First-principles data

Formula & Symmetry & Case & Functional & Remark & Result \\
\hline
CsICl$_{6}$ & R$\bar{3}$m & (11$\bar{2}$0) facet, 5.0 Å slab & mBEEF & - & theoretical minimum direct energy gap 2.649 eV \\
GaGeSe & R$\bar{3}$m & sheet, 2 monolayers & HISS & - & theoretical minimum direct energy gap 1.581 eV \\
TiZr$_{2}$GeO$_{8}$ & Imm2 & (100) facet, 9.9 Å slab & MVS & - & theoretical minimum direct energy gap 2.231 eV \\
Al$_{2}$In$_{2}$BAs$_{5}$ & R3m & (11$\bar{2}$0) facet, 4.0 Å slab & HSE06 hybrid DFT & - & theoretical minimum direct energy gap 2.193 eV \\
Sn$_{2}$SrAs$_{2}$ & R$\bar{3}$m & (11$\bar{2}$0) facet, 4.2 Å slab & DFT (PBEsol) & doubtful: the gap is so narrow that the bands may be crossed or inverted & theoretical minimum direct energy gap 0.220 eV \\
Mo$_{3}$W$_{2}$S$_{4}$Se$_{6}$ & Cm & sheet, 2 monolayers & r2SCAN+D3(BJ)-ATM & - & theoretical minimum direct energy gap 1.591 eV \\
ZnCu$_{2}$Cl$_{4}$ & I$\bar{4}$2m & (101) facet, 14.2 Å slab & DFT (PBEsol) & - & theoretical minimum direct energy gap 1.635 eV \\
Hg2Zn3Se5 & Imm2 & (100) surface, 6.2 Å film & HISS & - & theoretical minimum direct energy gap 2.504 eV \\
CdHg2Se3 & Cc & (010) surface, 19.5 Å film & r2SCAN meta-GGA & - & theoretical minimum direct energy gap 0.489 eV \\
AlSiP$_{3}$ & Pnma & (100) facet, 5.9 Å slab & MS0 & doubtful: the cells may differ in a second way, such as a distortion that only some of them made, so their differences needn't come from the stated change & theoretical minimum direct energy gap 1.893 eV \\
Sn$_{2}$HfS$_{4}$Se$_{2}$ & C2/m & - & r2SCAN+rVV10 & - & theoretical minimum direct energy gap 1.057 eV \\
Sb$_{4}$S$_{2}$SeTe$_{3}$ & Cm & sheet, 2 monolayers & HSE06+D3(BJ) & - & theoretical minimum direct energy gap 0.539 eV; hole conductivity effective mass (directional harmonic mean) 0.832 m0 \\
Cu$_{2}$Ba$_{3}$O$_{5}$ & Immm & (010) facet, 4.0 Å slab & WC & doubtful: the gap is so narrow that the bands may be crossed or inverted & theoretical minimum direct energy gap 0.324 eV \\
NaAg2Cl3 & I4/mmm & (110) surface, 11.0 Å film & HSE06 hybrid DFT & - & theoretical minimum direct energy gap 3.587 eV \\
Al5P2As3 & C2 & (100) surface, 8.8 Å film & HISS+SOC & - & theoretical minimum direct energy gap 1.169 eV \\
CdBeSe$_{2}$ & Pmc2$_{1}$ & (010) facet, 20.9 Å slab & HSE12s & - & theoretical minimum direct energy gap 2.672 eV \\
SnMgSi$_{2}$O$_{6}$ & C2/c & (001) facet, 5.1 Å slab & DFT (PBEsol) & - & theoretical minimum direct energy gap 4.408 eV \\
Sr3Al2Ge4 & C2/m & (110) surface, 3.9 Å film & HSE12 & - & theoretical minimum direct energy gap 0.750 eV \\
MoRb₂O₂S₂(001) surface & C2/c & d_slab = 12.7 Å & HSE06 hybrid DFT & - & theoretical minimum direct energy gap 3.389 eV \\
InSbO$_{3}$ & R$\bar{3}$ & sheet, number of layers: 1 & HSE06+D3(BJ) & - & theoretical minimum direct energy gap 4.690 eV \\
Hf$_{5}$SSe$_{8}$Te & Cm & sheet, 2 monolayers & vdW-DF-cx & - & theoretical minimum direct energy gap 1.002 eV \\
HgK$_{2}$Cs$_{2}$Sb$_{2}$ & R$\bar{3}$m & (11$\bar{2}$0) facet, 6.1 Å slab & DFT-LDA & - & theoretical minimum direct energy gap 0.933 eV \\
AlGa$_{2}$In$_{2}$Sb$_{5}$ & I$\bar{4}$m2 & - & r2SCAN+D3(BJ) & - & theoretical minimum direct energy gap 0.439 eV \\
LiAlSi2O6 & C2/c & - & HSE06 hybrid DFT & - & theoretical minimum direct energy gap 7.641 eV \\